Calculations on hexagonal CsBaHg4 in P6/mmm, No. 191 with r²SCAN yield an average volume of cesium atoms by Bader partitioning of 43.3 Å3, an average volume of barium atoms by Bader partitioning of 28.3 Å3 and an average volume of mercury atoms by Bader partitioning of 37.0 Å3.
With r²SCAN, we obtain for filled skutterudite CePt4Ge12 an average volume of cerium atoms by Bader partitioning of 21.8 Å3, an average volume of platinum atoms by Bader partitioning of 22.0 Å3 and an average volume of germanium atoms by Bader partitioning of 17.8 Å3.
With r²SCAN, we obtain for Ni2Pt3Cu4 in C2/m an average volume of nickel atoms by Bader partitioning of 10.6 Å3, an average volume of platinum atoms by Bader partitioning of 17.1 Å3 and an average volume of copper atoms by Bader partitioning of 10.6 Å3.
Calculations on barite-type europium(II) sulfate with r²SCAN yield an average volume of europium atoms by Bader partitioning of 18.1 Å3, an average volume of sulfur atoms by Bader partitioning of 3.3 Å3 and an average volume of oxygen atoms by Bader partitioning of 13.8 Å3.
With r²SCAN, we obtain for cubic praseodymium ruthenate in Fd-3m, No. 227 an average volume of praseodymium atoms by Bader partitioning of 16.3 Å3, an average volume of ruthenium atoms by Bader partitioning of 11.3 Å3 and an average volume of oxygen atoms by Bader partitioning of 12.4 Å3.
With r2SCAN+rVV10, we obtain for Cs2Th2S5 in Cmce an average volume of cesium atoms by Bader partitioning of 36.8 Å3, an average volume of thorium atoms by Bader partitioning of 20.2 Å3 and an average volume of sulfur atoms by Bader partitioning of 29.3 Å3.
With r²SCAN, we obtain for orthorhombic Sr2PdPtAl4 in Amm2, No. 38 an average volume of strontium atoms by Bader partitioning of 20.5 Å3, an average volume of palladium atoms by Bader partitioning of 34.5 Å3, an average volume of platinum atoms by Bader partitioning of 39.4 Å3 and an average volume of aluminum atoms by Bader partitioning of 16.1 Å3.
With r2SCAN+rVV10, we obtain for K3AuI2 in Immm an average volume of potassium atoms by Bader partitioning of 22.6 Å3, an average volume of gold atoms by Bader partitioning of 54.4 Å3 and an average volume of iodine atoms by Bader partitioning of 60.8 Å3.
Calculations on monoclinic Sc2Ir2Ga3Ge in Cm, No. 8 with r²SCAN yield an average volume of scandium atoms by Bader partitioning of 11.1 Å3, an average volume of iridium atoms by Bader partitioning of 23.6 Å3, an average volume of gallium atoms by Bader partitioning of 15.5 Å3 and an average volume of germanium atoms by Bader partitioning of 17.2 Å3.
With r²SCAN, we obtain for ScZrAl in I4mm an average volume of scandium atoms by Bader partitioning of 13.6 Å3, an average volume of zirconium atoms by Bader partitioning of 23.9 Å3 and an average volume of aluminum atoms by Bader partitioning of 25.4 Å3.
Calculations on orthorhombic Ti3AsN in Cmcm, No. 63 with r²SCAN yield an average volume of titanium atoms by Bader partitioning of 10.7 Å3, an average volume of arsenic atoms by Bader partitioning of 22.4 Å3 and an average volume of nitrogen atoms by Bader partitioning of 11.8 Å3.
With r²SCAN, we obtain for tetragonal Ru2TiSn in P4/mmm, No. 123 an average volume of ruthenium atoms by Bader partitioning of 18.3 Å3, an average volume of titanium atoms by Bader partitioning of 9.4 Å3 and an average volume of tin atoms by Bader partitioning of 15.2 Å3.